{"compound": "densified a-SiO2", "system": "one He atom, transition state at a single cell's bottleneck: centre to nearest atom of the empty glass 1.85 Å, ring composition 6 Si and 6 O, shortest guest–glass separation He···O 2.13 Å", "method": "r2SCAN+rVV10", "remark": "the glass is a bond-switching model", "QTAIM charge of He [e]": -0.02, "maximum atomic displacement of the glass [angstrom]": 0.30, "strain energy of the glass network [eV]": 0.14}